Computed values

- Fe4Ir2GaSn (P-4m2, #115), at the lattice parameters of Fe4Ir2GaGe: LAK net spin moment 1.45 μB per atom
- CrAg3S4 (P-43m, #215): GGA-PBEsol net spin moment 0.13 μB per atom
- UPd5Al2 (I4/mmm, #139), biaxially strained by +2.25% in the (110) plane: HSE net spin moment 0.26 μB per atom
- VFe2B4 (Immm, #71): GGA-PBEsol net spin moment 0.32 μB per atom
- WCoPt6 (Fmmm, #69): r²SCAN net spin moment 0.34 μB per atom
- Na2CuF4 (P2_1/c, #14): rSCAN net spin moment 0.14 μB per atom
- Mn6Zn7 (R-3m, #166): r²SCAN (remark: not the ground state; doubtful: two programs disagree under PBEsol) net spin moment 1.78 μB per atom
- manganese(II) hydride (MnH2) (I4/mmm, #139), under 15 GPa: HSE (remark: not the ground state) net spin moment 0.00 μB per atom